First-principles data

Formula  System  Method  Remark  Quadrupole coupling C_Q of ¹⁷O [MHz]
low-density amorphous InGaZnO4 (5.53 g/cm³)  O atom (bonded to 1 Ga and 2 Zn; 2.93 Å from the defect) at an O vacancy holding one H (charge +1; as H on metal; the missing O was bonded to 2 In and 1 Ga; nearest metals Ga at 2.0 Å, In at 2.1 Å, In at 2.7 Å, Ga at 3.0 Å and Zn at 3.3 Å)  LAK on r2SCAN geometries  such values missed their lab check; a learned potential made the glass  4.85